DFT results

Calculations on Li4Sn3O8 (R-3m) with DFT (r2SCAN) yield a first-step weight loss due to O2 release of 6.3 %. Calculations on monoclinic BiScO4 (P2/c) with DFT (r2SCAN) yield a first-step weight loss due to O2 release of 2.5 %.